{"formula": "Bi2S6O21", "sg": "P-1", "case": "V_O, site 2i at 0.23 0.7 0.03", "xc": "DD-RSH-CAM", "remark": "further charges may be stable", "transition level above valence band (+2/0) [eV]": 3.15, "transition level below conduction band (+2/0) [eV]": 5.25}
{"formula": "NiIrSi2", "sg": "Pmc21", "case": "193Ir Mössbauer spectrum", "xc": "DFT-r2SCAN", "quadrupole splitting (Ir) [mm/s]": 2.86, "field gradient Vzz (Ir) [×10²¹ V/m²]": 18.4, "field gradient's asymmetry (Ir)": 0.25}
{"formula": "Tl3AsS3", "sg": "R3m", "xc": "r²SCAN+rVV10", "rms displacement along one axis at 298 K (Tl) [Å]": 0.184, "rms displacement along one axis at 298 K (As) [Å]": 0.132, "rms displacement along one axis at 298 K (S) [Å]": 0.162}
{"formula": "La2Pt2Au", "sg": "P4/mbm", "case": "197Au Mössbauer spectrum", "xc": "DFT-r2SCAN", "quadrupole splitting (Au) [mm/s]": 2.34, "field gradient Vzz (Au) [×10²¹ V/m²]": 22.1, "field gradient's asymmetry (Au)": 0.00}